Simulation summary

At the r2SCAN+D3(BJ) level, Ag2IrCl6 (R-3) shows a formation energy per atom of -0.69 eV atom⁻¹.